DFT results

Crystal & System & Functional & Remark & Result \\
\hline
clean W(110) surface & bis(tert-butylimido)bis(dimethylamido)molybdenum adsorbed on a full inhibitor layer of aniline (bound by aniline → C6H6N* + ½ H2; 2.0 per nm²), 1.48 nm² of surface per supercell & r²SCAN+rVV10 & - & minimum H(molecule)–W(surface) distance 2.63 Å; height of the precursor Mo atom above the topmost heavy atom of the undisturbed layer 3.5 Å; net QTAIM (Bader) charge of the adsorbed species -0.05 e \\
aqueous cleavage of the In-O bond of In(OH)2(H2O)-OGa(OH)2(H2O) (a cluster model of an oxide of In, Ga, Zn or Sn, such as IGZO or ITO) by H2O2 (keeping its O-O bond) & extra explicit waters: 3, etchant: 1 M, path: new group binds to the metal first & ωB97M-V/SMD//B3LYP-D4 & this method missed its lab check; includes the metal's uptake of water; the metal may hold too few waters; forms with a further bridge, which can be much lower, were left out & G(reactant complex) − G(separated reactants) at 25 °C -36.6 kJ mol⁻¹; ΔG‡(TS1) vs. separated reactants (In–O formation, 25 °C) -24.9 kJ mol⁻¹; free energy of intermediate 1 (bond not yet cleaved, new ligand other than water bound to the metal) at 25 °C with respect to the separated reactants -38.9 kJ mol⁻¹; Gibbs free energy of TS2 (2 H transfers) relative to the separated reactants at 25 °C -21.1 kJ mol⁻¹; relative free energy of the bond-intact second intermediate bearing a new non-aqua ligand on the metal (25 °C, sum of isolated reactants set to zero) -42.9 kJ mol⁻¹; ΔG(separated reactants → In-O cleavage TS3) at 25 °C 0.5 kJ mol⁻¹ \\